As2S2Se (space group P21/c), two-dimensional (2D) nanosheet, 1 ML
functional: rVV10
cleavage energy Ecl: 0.39 J m⁻²

Bi2SbScSe6 (space group Cm), two-dimensional (2D) nanosheet, 1 ML
functional: HSE06+D3
cleavage energy Ecl: 0.23 J m⁻²

B2O6U (space group C2/c), two-dimensional (2D) nanosheet, 2L
functional: r²SCAN+D3(BJ)
cleavage energy Ecl: 0.38 J m⁻²

AgBiP2Se6 (space group R-3), two-dimensional (2D) nanosheet, 2L
functional: rev-vdW-DF2
cleavage energy Ecl: 0.29 J m⁻²